Calculations on monoclinic InAuNiSn (010) (C2/m, No. 12) (10.3 Å film) with SOGGA (remark: doubtful: it includes the strain energy of another functional's geometry) yield a surface energy σ of 1.2 J/m2. With MACE-MPA-0 (machine-learned potential), we obtain for monoclinic MgPb4Se5 (C2/m, No. 12) a Voigt–Reuss–Hill shear modulus of 21.87 GPa, a Young's modulus (Voigt–Reuss–Hill average) of 56.19 GPa, a VRH Poisson's ratio of 0.285, a longitudinal wave velocity of the polycrystalline aggregate of 3.154 km s⁻¹, a polycrystalline shear wave velocity of 1.730 km s⁻¹ and an elastic-constant Debye temperature T_D of 188.3 K. Calculations on the (001) surface of TaPd2 (I4/mmm) (8.4 Å film) with DFT-PBEsol yield a surface energy σ of 2.4 J/m2. With TASK, we obtain for Mg2BrI3 (Pm) an electron band mass of 0.59 m_0. With DFT-PBEsol, we obtain for orthorhombic Ti2N2O (Cmc21, No. 36) an orientationally averaged electronic relative permittivity ε_r,∞ of 6.009 and a mean long-wavelength refractive index of 2.451. Calculations on Mg replacing Nb in 2H-niobium diselenide (1 in 8) with r2SCAN+D3(BJ) yield a length of lattice vector a of 3.478 Å, a c of 12.90 Å, an average distance from the dopant site to its 6 nearest neighbors of 2.687 Å and a volumetric strain based on volume per atom of 1.250 %. With WC, we obtain for a neutral Ni vacancy defect (site 1 of 3) in tetragonal La2Ni4AgP3 (P-4m2, No. 115) (30-atom cell, from the pure elements) (remark: doubtful: it includes the strain energy of another functional's geometry) a formation enthalpy of 1.0 eV. Calculations on a neutral As vacancy defect (site 2 of 2) in orthorhombic Sc4As3Se (Cmmm, No. 65) (32-atom cell) with DFT-PBEsol yield a DOS near E_F (about ±0.4 eV) of 0.331 states/eV per atom. With DFT-PBEsol, we obtain for ZnB2CrO6 (R-3) a DOS near E_F (about ±0.4 eV) of 0.329 states/eV per atom, a DOS spin polarization near E_F of 99.99 % and a maximum site-projected spin moment of 1.828 μB. With DD-RSH-CAM, we obtain for a neutral Ca vacancy defect (site 2 of 2) in rhombohedral Ca4Sn3GeN8 (R-3m, No. 166) (32-atom cell) (remark: doubtful: the run may have ended in a false, metastable or unconverged electronic or spin state) a computed largest energy gap near the Fermi level of 1.477 eV and a computed HOMO-LUMO energy gap ΔE_HL of 0.000 eV. With HISS, we obtain for orthorhombic Al2NP (Pmc21, No. 26) a computed energy band gap of 1.8 eV. Calculations on a neutral Ge vacancy defect (5-fold site) in tetragonal Ir5Ge7 (I4mm, No. 107) (36-atom cell) with DFT (r2SCAN) yield an average outward displacement of the defect's nearest neighbors of 0.064 Å and a largest displacement magnitude among host-lattice atoms of 0.238 Å.